Computed values

PBE run on In2Sr (P63/mmc), ε_[1-100] = -1%, uniaxial finished: average strain perpendicular to the loading direction = 0.267 %
PBEsol run on ZrHf3O8 (I-42m), ε_[001] = -1%, uniaxial finished: average strain perpendicular to the loading direction = 0.113 %